- α-cristobalite SiO2(101) with 4.9 single silanols per nm², band of the O-H stretch of weakly hydrogen-bonded OH bonded to Si (2 modes per cell) at the reacting site after the step O-H* + SiMe3(NMe2) → O-SiMe3* + HNMe2, 1.6 nm² cell: HSE06-D3(BJ) (remark: not checked against measurements; the product may have lower forms) IR band intensity per simulation cell (electric field along the surface normal) 91 km/mol
- (0001) surface of β-Si₃N₄ bearing 6.0 NH₂ and 6.0 NH per square nanometer, band of the antisymmetric N-H stretch of NH2 bonded to Hf (one mode per cell) at the reacting site before the step N-Hf(NH2)(NMe2)2* + NH3 → N-Hf(NH2)2(NMe2)* + HNMe2 (earlier: Hf(NMe2)4 binds at N-H and loses NMe2 as HNMe2, then NH3 replaces the grafted group's NMe2 with NH2, releasing HNMe2), 1.5 nm² per periodic cell: DFT-PBEsol (remark: not checked against measurements) IR band intensity per simulation cell (electric field along the surface normal) 0.0 km/mol
- bare silicon (001) surface with a 2×1 reconstruction, band of the bend of SnH bonded to three Si (2 modes per cell) at the reacting site after the step AsH3(g) → AsH2* + H* (at the two atoms of one dimer (bare Si and bare Sn)), 2.4 nm² per periodic cell: DFT-PBEsol (remark: not checked against measurements; the product may have lower forms) IR band intensity per simulation cell (electric field along the surface normal) 0.3 km/mol